First-principles data

Formula, Space group, System, Theory, Net magnetic moment [μB per atom]
Mo3Co, Immm, uniaxially strained by -0.5% along [001], GGA-PBEsol, 0.30